Computed values

## clean Si-Co-Si trilayer-terminated CoSi2(111), I atom (in I3Ti; bonded to Ti) of reacted TiI4 (split into I3Ti (on Co and Si) and I (on Co and Si)), coverage 0.91 per nm²
PBEsol ΔSCF on r2SCAN+rVV10 geometries results
remark: not checked against measurements; other products may be lower
core-level I 3d5/2 binding-energy shift (relative to I bonded to Ti in gaseous titanium tetraiodide, after adding the adsorbate-free surface's work function): -2.22 eV